Mo1 N2 Zr1 [No. 187], neutral V<sub>Zr</sub> defect, supercell size: 32 atoms by GGA-PBE => N(E) within ~0.4 eV of E<sub>F</sub> 0.501 states/eV per atom
Hg1 In2 [No. 139], Cd<sub>In</sub> defect, Cd doping level: 10% by PBE+D3(BJ) => N(E) within ~0.4 eV of E<sub>F</sub> 0.406 states/eV per atom
Ge4 Hf1 Si4 Ti2 Zr1 [No. 3] by GGA-PBE => N(E) within ~0.4 eV of E<sub>F</sub> 0.356 states/eV per atom
Au1 Cu3 Sn4 [No. 164] by GGA-PBE => N(E) within ~0.4 eV of E<sub>F</sub> 0.306 states/eV per atom
ordered HfSe<sub>0.75</sub>Te<sub>1.25</sub> [No. 156], P<sub>Se</sub> defect (site 3 of 3), P doping level: 16.7% by PBE+D3(BJ) => N(E) within ~0.4 eV of E<sub>F</sub> 0.305 states/eV per atom
C15 CaIr<sub>2</sub>, Ni<sub>Ir</sub> defect, 1 of 16 replaced by GGA-PBEsol => N(E) within ~0.4 eV of E<sub>F</sub> 0.856 states/eV per atom
Ta3MoS6 [R3] by SCAN => N(E) within ~0.4 eV of E<sub>F</sub> 0.506 states/eV per atom
BaSrBi6 [P4/mmm] by PBEsol+D3(BJ) => N(E) within ~0.4 eV of E<sub>F</sub> 0.561 states/eV per atom
1T-TaSe2 [P-3m1], P substituting for Se, under -2.25% of biaxial strain in the (0001) plane, 12.5% P by rev-vdW-DF2 => N(E) within ~0.4 eV of E<sub>F</sub> 0.448 states/eV per atom
Ag3 Cu2 In1 [No. 187], neutral Cu<sub>In</sub> defect, supercell size: 24 atoms by GGA-PBE => N(E) within ~0.4 eV of E<sub>F</sub> 0.298 states/eV per atom
jacutingaite (Pt<sub>2</sub>HgSe<sub>3</sub>), Sb<sub>Hg</sub> defect, Sb doping level: 25% by GGA-PBE => N(E) within ~0.4 eV of E<sub>F</sub> 0.222 states/eV per atom
Hf2 Y1 Zr1 [No. 25], neutral Hf<sub>Zr</sub> defect, supercell size: 32 atoms by r²SCAN => N(E) within ~0.4 eV of E<sub>F</sub> 0.880 states/eV per atom